First-principles data

Q: What does PBE0 give for W2S3Se [P3m1]?
A: The calculated largest E_g near the Fermi energy is 2.149 eV and the calculated HOMO-LUMO energy gap ΔE_HL is 2.149 eV.